Calculations on SiCl₄ adsorbed on the clean Pd(111) surface (0.95 intact molecules per nm²) with vdW-DF2 (remark: at best metastable, as a reacted form is lower in r2SCAN+rVV10) yield a min. d(Si–Pd), adsorbate Si to surface Pd of 2.45 Å.